monoclinic O₂Zr, substitutional calcium on the zirconium site paired with substitutional titanium on the zirconium site, charge -1, spin 1/2, about C1 symmetry, nucleus: Zr with 7 O at 1.99 to 2.35 Å, 2.19 Å from the atom with the most spin | DD-PBE0 on HSE06 geometries (remark: this charge is never the stable one; the isotropic part is numerically unsure by about 3 MHz; the isotropic part lacks core polarization) | isotropic hyperfine parameter a for zirconium-91: 12.2 MHz